Calculations on AlGaY2Ge (No. 59) with DFT (r2SCAN) yield an electrons per atom (filled shells, Al 3p) of 2.1, a band centre from the Fermi level (filled shells, Al 3p) of -3.42 eV, an electrons per atom (filled shells, Ge 4s) of 1.3, a band centre from the Fermi level (filled shells, Ge 4s) of -8.34 eV, an electrons per atom (filled shells, Ge 4p) of 3.2 and a band centre from the Fermi level (filled shells, Ge 4p) of -1.97 eV.
Calculations on RhNb2Hf2 (No. 139) with DFT (r2SCAN) yield an electrons per atom (filled shells, Hf 5d) of 2.9, a band centre from the Fermi level (filled shells, Hf 5d) of -2.11 eV, an electrons per atom (filled shells, Nb 4d) of 4.3, a band centre from the Fermi level (filled shells, Nb 4d) of -1.57 eV, an electrons per atom (filled shells, Rh 4d) of 8.3 and a band centre from the Fermi level (filled shells, Rh 4d) of -3.05 eV.
Calculations on C15H19NO2 (P-1) with r2SCAN+rVV10 yield an electrons per atom (filled shells, C 2p) of 2.8, a band centre from the valence band top (filled shells, C 2p) of -4.45 eV, an electrons per atom (filled shells, H 1s) of 0.7, a band centre from the valence band top (filled shells, H 1s) of -4.93 eV, an electrons per atom (filled shells, O 2p) of 4.5 and a band centre from the valence band top (filled shells, O 2p) of -3.10 eV.
Calculations on Mo2Lu2C3 (No. 12) with DFT (r2SCAN) yield an electrons per atom (filled shells, Lu 5d) of 2.1, an electrons per atom (filled shells, Lu 4f) of 14, a band centre from the Fermi level (filled shells, Lu 4f) of -4.28 eV, an electrons per atom (filled shells, Mo 4d) of 5.0, a band centre from the Fermi level (filled shells, Mo 4d) of -3.43 eV and an electrons per atom (filled shells, C 2p) of 3.2.
With DFT (r2SCAN), we obtain for GdNaP4O12 (No. 14) an electrons per atom (filled shells, O 2p) of 5.0 and a band centre from the valence band top (filled shells, O 2p) of -2.65 eV.
With DFT (r2SCAN), we obtain for WO8P2 (No. 62) an electrons per atom (filled shells, W 5d) of 3.1, a band centre from the valence band top (filled shells, W 5d) of -4.95 eV, an electrons per atom (filled shells, P 3p) of 1.1, a band centre from the valence band top (filled shells, P 3p) of -5.76 eV, an electrons per atom (filled shells, O 2p) of 4.9 and a band centre from the valence band top (filled shells, O 2p) of -3.30 eV.
With DFT (r2SCAN), we obtain for Mo3Nb3Si2 (No. 155) an electrons per atom (filled shells, Nb 4d) of 4.3, a band centre from the Fermi level (filled shells, Nb 4d) of -2.47 eV, an electrons per atom (filled shells, Mo 4d) of 5.3, a band centre from the Fermi level (filled shells, Mo 4d) of -2.44 eV, an electrons per atom (filled shells, Si 3p) of 2.8 and a band centre from the Fermi level (filled shells, Si 3p) of -3.77 eV.
Calculations on ZnLa2Ge6 (No. 64) with DFT (r2SCAN) yield an electrons per atom (filled shells, Ge 4s) of 1.4, a band centre from the Fermi level (filled shells, Ge 4s) of -8.72 eV, an electrons per atom (filled shells, Ge 4p) of 2.7 and a band centre from the Fermi level (filled shells, Ge 4p) of -3.23 eV.